Simulation summary

Task: estimate the HSE06 result for NiMnCl4 in P2/m.
Answer: calculated smallest direct band-gap energy E_g,dir 3.72 eV